## Ag1 F6 K1 Zn2 (P4/mmm, no. 123)
PBEsol results
remark: doubtful
directional harmonic mean hole mass ⟨1/mh*⟩⁻¹: 1.193 m0

## Al6 Si5 (R-3c, no. 167), +2% axial strain along [0001] at fixed cross-section
LDA results
directional harmonic mean hole mass ⟨1/mh*⟩⁻¹: 0.336 m0
elastic strain energy: 3.935 meV/atom
uniaxial tensile stress (negative in compression): 3.336 GPa